Simulation summary

At the DFT (r2SCAN) level, Ti2NbC3 [Pnma] shows a mean interband ε2 from 800 to 2500 nm of 10. According to DFT (r2SCAN), SrIrZn₃ [#129] has a mean interband ε2 from 800 to 2500 nm of 10.